DFT results

La5CuBi3 (space group P63/mcm), Pd substituting for Cu, 1 in 4 by r²SCAN => density of states within about 0.4 eV of the Fermi level 1.003 states/eV per atom
ScVF6 (space group Fm-3m, No. 225), neutral vanadium vacancy (Vac_V), 32 atoms/cell by GGA-PBEsol => density of states within about 0.4 eV of the Fermi level 0.460 states/eV per atom, spin polarisation near the Fermi level 65.84 %, net spin moment of the cell 3.009 μB, largest spin moment on one atom 0.826 μB
PdNiIn3 (space group P-3m1) by PET-OMat-S (machine-learned potential) => lowest optical phonon at the zone centre (negative if imaginary) 54.48 cm⁻¹
chalcopyrite-type ZnSnP2, Mo-on-Sn substitution (Mo_Sn), 1 in every 10 substituted by GAM => net spin moment of the cell 2.002 μB, largest spin moment on one atom 1.508 μB
Ti5TaSb2 (space group P-4m2, No. 115), neutral antisite Ti on the Ta sublattice (Ti_Ta), 32-site supercell, all Δμ = 0 relative to the elemental phases by AM05 (remark: doubtful: it includes the strain energy of another functional's geometry) => formation energy -0.44 eV
LaIrGe2, film, in (001) orientation,, thickness ≈ 9 Å, Pt substituted for the outermost Ir by HSE => density of states within about 0.2 eV of the Fermi level 0.334 states/eV per atom
antiperovskite Sc3InN, Sr-on-In substitution (Sr_In), 1 in every 8 substituted by WC => density of states within about 0.4 eV of the Fermi level 0.710 states/eV per atom
VCr3Pt12 (space group Im-3m) by SevenNet-l3i5 (machine-learned potential) => shear modulus (Hill average) 85.12 GPa, Young's modulus (Hill average) 226.8 GPa, highest zone-centre vibration of the computed cell 216.5 cm⁻¹, energy of mixing from VPt3 and CrPt3 in the Pm-3m structure -3.195 meV/atom, Poisson's ratio (Hill average) 0.332, longitudinal speed of sound in a polycrystal 4.396 km/s
ZrNbRh6 (space group P63/mmc, No. 194), neutral Zr vacancy (V_Zr), 48 atoms/cell by r²SCAN => density of states within about 0.4 eV of the Fermi level 0.862 states/eV per atom
(110)-oriented half-Heusler NaCdAs surface, 13.8 Å thin film by PET-OMAD-S (machine-learned potential) => surface energy 0.36 J/m²
RhPd8 (space group I4/mmm), (100) surface, 8.2 Å film by GGA-PBEsol => surface energy 2.05 J/m²
Sc3MoO6 (space group R-3, No. 148), La-on-Sc substitution (La_Sc), 1 in every 12 substituted by GGA-PBEsol => substitution energy 0.93 eV
GeSiO4 (space group Pmmm, No. 47) by DD-RSH-CAM => theoretical widest gap near the Fermi level 7.182 eV, theoretical gap between filled and empty levels 7.182 eV
(001)-oriented MnNi5Zn6 surface (space group Immm, No. 71), 5.6 Å thin film by HISS => theoretical band gap 0.00 eV
SrMgC2O6 (space group R-3, No. 148), Ga-on-C substitution (Ga_C), 1 in every 8 substituted by DSH => theoretical widest gap near the Fermi level 6.430 eV, theoretical gap between filled and empty levels 0.000 eV, net spin moment of the cell 1 μB, largest spin moment on one atom 0.328 μB
NbPt2Se2STe3 (space group Cm) by vdW-DF2 (remark: doubtful: it includes the strain energy of another functional's geometry) => energy of mixing from NbPt2Se3Te3 and NbPt2S3Te3 in the Cm structure -23.20 meV/atom